When LaYO₃ (#156) (+0.75% [0001] uniaxial strain) is calculated with DFT (PBEsol) (remark: doubtful), the direction-averaged hole mass m_h (harmonic mean) is 1.116 m_e.
We ran r2SCAN meta-GGA on GeSi₂O₆ (#21) (remark: doubtful) and found that its direction-averaged hole mass m_h (harmonic mean) is 3.040 m_e.